clean C54-TiSi2(001), surface Ti atom (bonded to 8 Si, and to N of the adsorbate; 0.1 Å above the adsorbate-free surface's top heavy atom) beside intact adsorbed HNMe2, at a coverage of 0.64/nm²; PBEsol ΔSCF on r2SCAN+rVV10 geometries (remark: its lab check passed, but had no case like this; the thin slab distorts; the surface is metastable, as it has a lower form); core-level Ti 2p3/2 binding-energy shift (relative to the substrate's own line): 0.64 eV
pristine TiN (100) facet, surface Ti atom (bonded to 5 N, and to Cl of the adsorbate; 0.1 Å below the adsorbate-free surface's top heavy atom) beside intact adsorbed AlMe2Cl, at a coverage of 0.86/nm²; PBEsol ΔSCF on r2SCAN+rVV10 geometries (remark: its lab check passed, but had no case like this); core-level Ti 2p3/2 binding-energy shift (relative to the substrate's own line): 0.07 eV
fluorinated anatase TiO2(001), with 4.7 terminal F per nm², surface Ti atom (bonded to 5 O; 1.6 Å below the surface's top heavy atom; one of 3 alike); PBEsol ΔSCF on r2SCAN+rVV10 geometries (remark: its lab check passed, but had no case like this; the real surface's full reconstruction is left out; less sure for a transition metal in a compound); core-level Ti 2p3/2 binding-energy shift (relative to the substrate's own line): -0.12 eV